First-principles data

- post-perovskite MgGeO3 (space group Cmcm), Te substituting for Ge, 1 in 6: SOGGA11 substitution energy 3.9 eV
- MgPd<sub>2</sub>Cu (space group C2/m, No. 12), Li<sub>Cu</sub>, 1 in 8: HSE06 substitution energy -0.5 eV